Compound; System; Theory; Remark; Minimum bond distance r_min(Hf–O) [Å]; Length of the longest hafnium–oxygen bond [Å]; Hf(surface)-N(adsorbate) bond distance [Å]
hydroxylated monoclinic HfO2(-111) surface (2.3 terminal OH/nm², 2.3 bridging OH/nm²); "surface Hf atom (bonded to 6 O, and to N of the adsorbate; 1.8 Å below the adsorbate-free surface's top heavy atom) beside the adsorbed product of the step O-H* + O-Sn(NMe2)3* → (O)2Sn(NMe2)2* + HNMe2 (earlier: Sn(NMe2)4 binds at O-H and loses NMe2 as HNMe2), surface coverage 0.76 nm⁻²"; r2SCAN+rVV10; the product may have lower forms; 2.07; 2.26; 2.43